First-principles data

Within transition-state theory on rev-vdW-DF2//r²SCAN+rVV10, the etch step (*O)3Si(OSi(CH3)3) + HCl(g) → (*O)2SiCl(OSi(CH3)3) + *OH (HCl breaking the Si-O back bond) on amorphous SiO2 surface with OSiMe3 and OH coverages of 2.1 and 2.1 nm⁻², respectively (surface Si with pre-reaction bonds to O of 1.59, 1.61, 1.65 and 1.65 Å, of which the 1.65 Å one breaks, lateral cell area 1.45 nm²) (remark: r2SCAN+rVV10 missed its lab check on barriers; one patch of a glass that a learned potential made; one site of one small amorphous model) is found to have a log10 of the rate of crossing the barrier in s⁻¹ (from the gas at 1 Torr, per free site, 25 °C) of -18.1, a log10 of the rate of crossing the barrier in s⁻¹ (from the gas at 1 Torr, per free site, 250 °C) of -9.3, a log10 of the rate of crossing the barrier in s⁻¹ (from the gas at 1 Torr, per free site, 600 °C) of -4.5, a log10 of the rate constant of crossing the barrier in s⁻¹ (from the adsorbed state, 25 °C) of -13.9, a log10 of the rate constant of crossing the barrier in s⁻¹ (from the adsorbed state, 250 °C) of -2.8 and a log10 of the rate constant of crossing the barrier in s⁻¹ (from the adsorbed state, 600 °C) of 3.1.
The reaction GeH3CH3(g) → GeH2CH3* + H* (dissociative adsorption) at the two atoms of one dimer (bare Si and bare Si) on otherwise H-covered Si(001)-2×1 (2.36 nm² cell) was studied in transition-state theory on RPBE//r²SCAN+rVV10 (remark: r2SCAN+rVV10 missed its lab check on barriers), where its log10 of the rate of crossing the barrier in s⁻¹ (from the gas at 1 Torr, per free site, 400 °C) equals -1.2, its log10 of the rate of crossing the barrier in s⁻¹ (from the gas at 1 Torr, per free site, 600 °C) equals -0.5, its log10 of the rate of crossing the barrier in s⁻¹ (from the gas at 1 Torr, per free site, 800 °C) equals 0.0 and its log10 of the rate of crossing the barrier in s⁻¹ (from the gas at 1 Torr, per free site, 1000 °C) equals 0.4.